Simulation summary

Compound  Symmetry  System  Method  Remark  Result
Ti3N4  C2/m  -  MGGAC  -  calculated Eg (direct) 0.856 eV
AlKS2  I-4m2, #119  -  PBEsol  without LO-TO splitting  top zone-centre optical mode 493 cm^-1
Ag2ScGaSSe3  P1  -  LDA  doubtful: it includes the strain energy of another functional's geometry  formation energy per atom -0.67 eV per atom
ZrAg2Cl6  R-3, #148  (0001) in-plane biaxial strain of +1%  PET-MAD-S 1.6+D3(BJ) (machine-learned potential)  -  E_strained − E_unstrained 0.565 meV per atom; ⟨σ∥⟩ (tension positive) 0.352 GPa
Ga3La2Eu  P4/mmm, #123  -  PET-OMat-S (machine-learned potential)  -  formation energy per atom -0.52 eV per atom
Cd3AuCa  I4mm, #107  -  PET-OMat-S (machine-learned potential)  -  atomic volume 25.0 Å3/atom
BiLaRbKSe4  P2/m, #10  -  PBEsol  -  atomic volume 31.5 Å3/atom
HgTi2I2Br2  C2/m, #12  -  HSE06  doubtful: it relaxed to a cell whose proportions differ from the given one's by over 8%  formation energy per atom -0.93 eV per atom
V2NbCN2  Amm2, #38  -  HSE06  -  calculated bandgap 0.00 eV
Zn5S2SeTe2  Cm, #8  (001) in-plane biaxial strain of -1%  r2SCAN  -  E_strained − E_unstrained 1.473 meV per atom; ⟨σ∥⟩ (tension positive) -1.014 GPa
ZnSbS3  C2/m, #12  -  PET-MAD-S 1.6+D3(BJ) (machine-learned potential)  -  formation energy per atom -0.35 eV per atom
ZnCu2GeTe2S2  Fmm2, #42  -  SevenNet-0 (machine-learned potential)  -  atomic volume 23.3 Å3/atom